First-principles data

| Compound | Symmetry | System | Theory | Remark | Result | expt. |
|---|---|---|---|---|---|---|
| Si₂CGe | Pmm2, No. 25 | neutral vacancy on the Ge sublattice (site 3 of 3), 32-atom supercell | DFT-PBEsol | - | average outward displacement of the defect's nearest neighbors -0.416 Å; maximum host-atom displacement Δr_max 0.483 Å | - |
| dhcp Al | P6₃/mmc, No. 194 | (0001) facet, 16.4-Å-thick slab | PW91 | - | work function φ 4.12 eV | Al (Fm-3m): work function = 4.08 eV (approximate, electrode metal) |
| NbMo₅ | Cmmm, No. 65 | (0 1 0) facet, 20.0-Å-thick slab | DFT-PBEsol | doubtful: it includes the strain energy of another functional's geometry | surface energy σ 3.12 J m⁻² | - |
| Na₂BrF | P4/mmm, No. 123 | - | DFT-r2SCAN | - | mh* (harmonic average over directions) 1.327 mₑ; energy relative to the composition-weighted average of NaF and NaBr in their Fm-3m forms 228.2 meV per atom | - |
| TaWMo | Fmm2, No. 42 | (0 1 0) facet, 9.1-Å-thick slab | DFT-PBE | - | calculated band gap 0.00 eV | - |
| Al₂Cu | Immm, No. 71 | (1 1 0) facet, 11.3-Å-thick slab | DFT (LDA) | - | calculated band gap 0.00 eV | bulk Al2Cu (Al2Cu type, I4/mcm): band gap = 0 eV (a metal, no gap) |
| ScHf₂C₃ | P-3m1, No. 164 | neutral vacancy on the Hf sublattice, 24-atom supercell | DFT-PBE | - | DOS within ~0.4 eV of EF 0.462 states/eV per atom | - |
| Si₃C | P-1, No. 2 | B at the C position, site fraction 1/8 | GFN1-xTB (tight binding) | - | DOS within ~0.4 eV of EF 0.122 states/eV per atom | - |
| InAlGa2AsPSb2 | Cm | - | DFT-HSE06 | doubtful: it includes the strain energy of another functional's geometry | energy relative to the composition-weighted average of InGa₃AsPSb₂ and InAl₃AsPSb₂ in their Cm forms -6.378 meV per atom | - |
| AlTaO₄ | C2/m, No. 12 | - | MACE-MPA-0 (machine-learned potential) | - | B0 172 GPa | - |
| GaAs | - | (1 1 0) facet, 8.0-Å-thick slab | LAK | doubtful: it includes the strain energy of another functional's geometry | surface energy σ 0.69 J m⁻² | surface energy = 0.86 J/m² (zinc-blende, (110) face) |
| MgHgZnTe₃ | Imm2, No. 44 | (1 0 0) facet, 4.5-Å-thick slab | HSE06@PBE | - | calculated band gap 2.49 eV | - |
| Sn₂SiGeO₈ | Immm, No. 71 | - | HSE03 | - | calculated band gap 3.01 eV | - |
| InAgTe₂ | P-42₁m, No. 113 | - | DFT-PBEsol | - | DOS within ~0.2 eV of EF 0.291 states/eV per atom | - |
| P-AuBr | - | - | r²SCAN+D3(BJ) | - | mh* (harmonic average over directions) 0.695 mₑ | - |
| InGaAs2 | P3m1 | (11-20) surface, 10.4 Å film | DFT-r2SCAN | - | surface energy σ 0.49 J m⁻² | - |